ordered Hf$_{0.5}$Ti$_{0.5}$O$_{2}$ (P2$_{1}$2$_{1}$2) by r2SCAN -> net magnetic moment 0.0 μB/atom
KNa$_{2}$ (P$\bar{3}$m1) by r2SCAN -> net magnetic moment 0.0 μB/atom
Ca3Mg4In4 (Immm) by r2SCAN -> net magnetic moment 0.0 μB/atom
Zn$_{4}$O$_{3}$Te (I$\bar{4}$2m) by r2SCAN -> net magnetic moment 0.0 μB/atom
Ba$_{2}$ScSbO$_{6}$ (Fm$\bar{3}$m) by r2SCAN+U -> net magnetic moment 0.0 μB/atom
ScZr$_{4}$Te$_{8}$ (R$\bar{3}$m) by r2SCAN -> net magnetic moment 0.0 μB/atom
Sr4SiAs4 (P-43n) by r2SCAN+rVV10 -> net magnetic moment 0.0 μB/atom
ScMoO$_{4}$ (Pbcn) by r2SCAN+U -> net magnetic moment 0.0 μB/atom
VCrB4 (P6/mmm) by r2SCAN -> net magnetic moment 0.0 μB/atom
BaP$_{3}$ (C2/m) by r2SCAN -> net magnetic moment 0.0 μB/atom
ZrSb (Cmcm) by vdW-DF3-opt2 -> net magnetic moment 0.0 μB/atom
Dy$_{4}$CoCu$_{3}$ (Pmm2) by r2SCAN (remark: 4f moments left out; the magnetic order is undecided) -> net magnetic moment 0.0 μB/atom
Pd6HgTe2 (I4mm) by r2SCAN+rVV10 -> net magnetic moment 0.0 μB/atom
Mg5ZnN4 (Pmmn) by r2SCAN -> net magnetic moment 0.0 μB/atom
LaTe3 (Cmcm) by r2SCAN -> net magnetic moment 0.0 μB/atom
Be$_{2}$Si$_{2}$AsP$_{3}$ (C2) by r2SCAN+rVV10 -> net magnetic moment 0.0 μB/atom
Y$_{4}$Sb$_{3}$Se (Cmmm) by r2SCAN -> net magnetic moment 0.0 μB/atom
Tl$_{3}$AsSe$_{3}$ (R3m) by r2SCAN+rVV10 -> net magnetic moment 0.0 μB/atom
CuZn5 (P-62m) by r2SCAN+rVV10 -> net magnetic moment 0.0 μB/atom
ScMgZr (I4/mmm) by r2SCAN -> net magnetic moment 0.0 μB/atom
Tl$_{2}$FeF$_{5}$ (P4/mmm) by r2SCAN -> net magnetic moment 0.0 μB/atom
TlAs (C2/m) by r2SCAN -> net magnetic moment 0.0 μB/atom
Sr$_{2}$Ni$_{5}$Zn$_{5}$ (Pmmm) by r2SCAN -> net magnetic moment 0.0 μB/atom
Ta3Ru4Cu (Pmmm) by r2SCAN -> net magnetic moment 0.0 μB/atom